compound & system & method & remark & result \\
\hline
bare W(110) & ordered monolayer of the carboxylic acid C11H5F17O2 (R-COOH → RCOO* + ½ H2, R = 1H,1H,2H,2H-perfluorodecyl), 2.83 molecules per nm², 1 per cell & BEEF-vdW on rev-vdW-DF2 geometries & this kind of calculation missed its lab check; such changes were mostly too negative; a carboxylate has bent over, and binds through its carbon too & change in work function on coating 0.64 eV \\
hydroxylated α-Al₂O₃(1-102) surface, 4.1 terminal OH groups and 4.1 bridging OH groups per nm² & ordered monolayer of the aminosilane C8H21NSi (O-H* + R-SiMe2(NMe2) → O-SiMe2R* + HNMe2, R = butyl), 2.74 molecules per nm², 2 per cell & optB88-vdW on rev-vdW-DF2 geometries & this kind of calculation missed its lab check; such changes were mostly too negative & change in work function on coating (the step in the vacuum level, with no band bending) 0.22 eV \\
clean Cu(100) single-crystal surface & ordered monolayer of the carboxylic acid C7H5F9O2 (R-COOH → RCOO* + ½ H2, R = 1H,1H,2H,2H-perfluorohexyl), 2.63 molecules per nm², 1 per cell & BEEF-vdW on rev-vdW-DF2 geometries & this kind of calculation missed its lab check; such changes were mostly too negative & change in work function on coating 0.20 eV \\
uncoated wurtzite-phase ZnO (10-10) & ordered monolayer of the thiol C11H22S (R-SH → RS* + H*, R = undec-10-enyl, H* on a surface anion), 4.47 molecules per nm², 3 per cell & r2SCAN+rVV10 on rev-vdW-DF2 geometries & this kind of calculation missed its lab check; such changes were mostly too negative & change in work function on coating (the step in the vacuum level, with no band bending) -0.32 eV \\
adsorbate-free NiAl(110) & ordered monolayer of the thiol C11H24S (R-SH → RS* + ½ H2, R = undecyl), 3.46 molecules per nm², 2 per cell & r2SCAN+rVV10 on rev-vdW-DF2 geometries & this kind of calculation missed its lab check; such changes were mostly too negative & change in work function on coating -1.16 eV \\
adsorbate-free RuAl(110) & ordered monolayer of the carboxylic acid C5H10O2 (R-COOH → RCOO* + ½ H2, R = butyl), 3.19 molecules per nm², 2 per cell & BEEF-vdW on rev-vdW-DF2 geometries & this kind of calculation missed its lab check; r2SCAN+rVV10's magnetism here may be an artefact; such changes were mostly too negative & change in work function on coating -1.05 eV \\
adsorbate-free Cu₂O(111) & ordered monolayer of the carboxylic acid C8H8O2 (R-COOH → RCOO* + H*, R = benzyl, H* on a surface anion), 4.84 molecules per nm², 3 per cell & rev-vdW-DF2 & this kind of calculation missed its lab check; such changes were mostly too negative; a non-stoichiometric surface may be more stable; not every molecule is bonded to the surface; protons moved, so the layer isn't quite the equation's product; includes a rearrangement of the surface & change in work function on coating (the step in the vacuum level, with no band bending) -1.22 eV \\
clean Co(0001) single-crystal surface & ordered monolayer of the alkyne C12H5F17 (R-C≡CH → RCC* + ½ H2, R = 1H,1H,2H,2H-perfluorodecyl), 3.17 molecules per nm², 1 per cell & r2SCAN+rVV10 on rev-vdW-DF2 geometries & this kind of calculation missed its lab check; such changes were mostly too negative & change in work function on coating -0.02 eV \\